formula & space group & case & method & mean distance to the nearest neighbour [Å] & shortest distance from Zn to its first shell of neighbours [Å] & longest distance from Zn to its first shell of neighbours [Å] \\
\hline
rhombohedral ZnP$_2$ & R3m & +1% biaxial (11-20) strain at constant perpendicular cell length & r²SCAN & 2.434 & 2.620 & 2.716 \\